r2SCAN+rVV10 predicts that a free-standing (100) film of 6 cation layers cut from polar orthorhombic (Pca21) HfO2 (polar axis c, at +3% biaxial strain, bare) (remark: not checked against measurements; it may have no barrier to the lower form; only metastable) has a mean cation–anion bond length in cation layer 1 (numbered from the surface, average of the two faces) of 2.039 Å, a mean cation–anion bond length in cation layer 2 (numbered from the surface, average of the two faces) of 2.100 Å and a mean cation–anion bond length in cation layer 3 (numbered from the surface, average of the two faces) of 2.131 Å.
r2SCAN+rVV10 predicts that a free-standing (-101) film of 10 cation layers cut from monoclinic (P21/c) Hf0.5Zr0.5O2 (Hf and Zr in alternate planes, bare) (remark: not checked against measurements) has a mean cation–anion bond length in cation layer 1 (numbered from the surface, average of the two faces) of 2.064 Å, a mean cation–anion bond length in cation layer 2 (numbered from the surface, average of the two faces) of 2.131 Å, a mean cation–anion bond length in cation layer 3 (numbered from the surface, average of the two faces) of 2.139 Å, a mean cation–anion bond length in cation layer 4 (numbered from the surface, average of the two faces) of 2.135 Å and a mean cation–anion bond length in cation layer 5 (numbered from the surface, average of the two faces) of 2.135 Å.
r2SCAN+rVV10 gives an isolated slab with 4 metal-atom layers built from bulk ferroelectric Pca21 ZrO2 in the (001) orientation (polar axis c, with 2 × (O replaced by 2 F) on each face per 27 Å² cell, faces named by its polarization as cut) (remark: not checked against measurements; the film left that phase as it relaxed, and what it became depends on the search) a mean bond length in cation plane 1 from the P+ surface of 2.096 Å, a mean bond length in cation plane 2 from the P+ surface of 2.130 Å, a mean bond length in cation plane 3 from the P+ surface of 2.130 Å and a mean bond length in cation plane 4 from the P+ surface of 2.096 Å.